Computed values

Ba1 Br3 Cs1 (space group No. 161) by a thermal average over PBEsol's bands (fitted to HSE06's, with spin-orbit coupling) → conductivity effective mass of holes from the HSE06 band structure 6.003 mₑ
Al1 As1 by a thermal average over PBEsol's bands (fitted to HSE06's, with spin-orbit coupling) → conductivity effective mass of holes from the HSE06 band structure 0.576 mₑ
Cl2 Zr1 (space group No. 194) by a thermal average over PBEsol's bands (fitted to HSE06's, with spin-orbit coupling) → conductivity effective mass of holes from the HSE06 band structure 0.643 mₑ
ordered BeTe<sub>0.5</sub>S<sub>0.5</sub> (space group No. 122) by a thermal average over PBEsol's bands (fitted to HSE06's, with spin-orbit coupling) → conductivity effective mass of holes from the HSE06 band structure 0.767 mₑ
Cd1 Mg1 P4 Si2 (space group No. 82) by a thermal average over PBEsol's bands (fitted to HSE06's, with spin-orbit coupling) → conductivity effective mass of holes from the HSE06 band structure 0.602 mₑ
Be3 Te4 Zn1 (space group No. 215), carriers: holes by a thermal average over PBEsol's bands (fitted to HSE06's, with spin-orbit coupling) → conductivity effective mass of holes from the HSE06 band structure 0.438 mₑ
ilmenite CdSnO<sub>3</sub>, carriers: holes by a thermal average over PBEsol's bands (fitted to HSE06's) → conductivity effective mass of holes from the HSE06 band structure 3.509 mₑ
Cd2 S4 Si1 (space group No. 82), carriers: both by a thermal average over PBEsol's bands (fitted to HSE06's, with spin-orbit coupling) → conductivity effective mass of holes from the HSE06 band structure 1.098 mₑ
S3 Si2 (space group No. 62) by a thermal average over PBEsol's bands (fitted to HSE06's) → conductivity effective mass of holes from the HSE06 band structure 0.695 mₑ
zinc-blende MgSe (space group F-43m) by a thermal average over PBEsol's bands (fitted to HSE06's, with spin-orbit coupling) → conductivity effective mass of holes from the HSE06 band structure 1.373 mₑ
Ba1 Ce1 N2 (space group No. 194) by a thermal average over PBEsol's bands (fitted to HSE06's, with spin-orbit coupling) → conductivity effective mass of holes from the HSE06 band structure 0.907 mₑ